Formula  System  Theory  Remark  Log10 of the desorption rate constant in s⁻¹ (200 °C)  Log10 of the desorption rate constant in s⁻¹ (300 °C)  Log10 of the desorption rate constant in s⁻¹ (400 °C)
BH2OC(CH3)(CHC(CH3)(O))* on Ru(10-15)  -  detailed balance with unit sticking on RPBE//rev-vdW-DF2  the same calculation in rev-vdW-DF2 missed its lab check on binding energies  6.7  8.9  10.4
ZnF2 adsorbed on Ir(111)  -  detailed balance with unit sticking on optB88-vdW//rev-vdW-DF2  the same calculation in rev-vdW-DF2 missed its lab check on binding energies  0.6  3.0  4.7
atomic F adsorbed on Mo/Si-terminated tetragonal MoSi2(110)  -  detailed balance with unit sticking on r²SCAN+rVV10//rev-vdW-DF2  the same calculation in rev-vdW-DF2 missed its lab check on binding energies  -35.9  -27.1  -21.0
MoOI4(ads) on Mo(321)  -  detailed balance with unit sticking on optB88-vdW//rev-vdW-DF2  the same calculation in rev-vdW-DF2 missed its lab check on binding energies; some starts fell apart, so it may be short-lived  -68.4  -53.3  -42.7
Zn(C2H5)(dmap) adsorbed on Cu(111)  dmap: 1-dimethylamino-2-propoxide  detailed balance with unit sticking on optB88-vdW//rev-vdW-DF2  the same calculation in rev-vdW-DF2 missed its lab check on binding energies  0.5  3.5  5.6
I2 adsorbed on Si-terminated NiSi2(111)  -  detailed balance with unit sticking on optB88-vdW//rev-vdW-DF2  the same calculation in rev-vdW-DF2 missed its lab check on binding energies  5.5  7.1  8.3
CH2NH/CoSi2(111) (Si-terminated)  -  detailed balance with unit sticking on RPBE//rev-vdW-DF2  the same calculation in rev-vdW-DF2 missed its lab check on binding energies  9.4  10.8  11.8
H2O(ads) on Rh(211)  -  detailed balance with unit sticking on r²SCAN+rVV10//rev-vdW-DF2  the same calculation in rev-vdW-DF2 missed its lab check on binding energies; the slab's lower magnetic state isn't used  6.8  8.1  8.9
TiCl3/C54-TiSi2(111) (Si-terminated)  -  detailed balance with unit sticking on optB88-vdW//rev-vdW-DF2  the same calculation in rev-vdW-DF2 missed its lab check on binding energies  -3.3  0.2  2.6
CH3CHCH2 adsorbed on Si-terminated PtSi(011) (axes b < a < c)  -  detailed balance with unit sticking on r²SCAN+rVV10//rev-vdW-DF2  the same calculation in rev-vdW-DF2 missed its lab check on binding energies  -3.2  0.4  3.0
surface-bound AlI on aluminum-terminated θ-CuAl2(001)  -  detailed balance with unit sticking on r²SCAN+rVV10//rev-vdW-DF2  the same calculation in rev-vdW-DF2 missed its lab check on binding energies  -6.9  -2.9  -0.2
CH4 adsorbed on Al-terminated RuAl(100)  -  detailed balance with unit sticking on optB88-vdW//rev-vdW-DF2  the same calculation in rev-vdW-DF2 missed its lab check on binding energies  11.1  11.2  11.2
atomic F adsorbed on Si-terminated ZrSi2(021) (axes c < a < b)  -  detailed balance with unit sticking on optB88-vdW//rev-vdW-DF2  the same calculation in rev-vdW-DF2 missed its lab check on binding energies  -41.7  -31.8  -24.9
Ni(Me-amd)2 adsorbed on Ni/Si-terminated NiSi(111)  Me-amd: N,N'-dimethylacetamidinate  detailed balance with unit sticking on RPBE//rev-vdW-DF2  the same calculation in rev-vdW-DF2 missed its lab check on binding energies  -1.6  2.5  5.4
surface-bound Br atom on Al-terminated Al3Ti(110)  -  detailed balance with unit sticking on optB88-vdW//rev-vdW-DF2  the same calculation in rev-vdW-DF2 missed its lab check on binding energies  -20.1  -14.2  -10.0